Sc₃CoIn₂ (space group P4/mmm), external pressure of 10 GPa by TASK (remark: doubtful) → largest spin moment on one atom 1.209 μB
NaFeAs2O6 (space group R3) by HSE06 (remark: not the ground state) → largest spin moment on one atom 4.180 μB